We ran r2SCAN+U and HSE06 on IrTi$_3$Sr$_4$O$_{12}$ [P4/m, #83] and found that its wavenumber of the highest-lying longitudinal polar phonon is 791 cm^-1. When Na3P3O6N3H3·H2O [C2] is calculated with r²SCAN, the wavenumber of the highest-lying longitudinal polar phonon is 3434 cm^-1. We ran r2SCAN+U and HSE06 on V$_3$Sr$_2$O$_9$ [P2$_1$/c, #14] and found that its wavenumber of the highest-lying longitudinal polar phonon is 978 cm^-1. When GaInAg$_2$Te$_2$Se$_2$ [C2, #5] is calculated with r2SCAN and r2SCAN+rVV10, the wavenumber of the highest-lying longitudinal polar phonon is 241 cm^-1.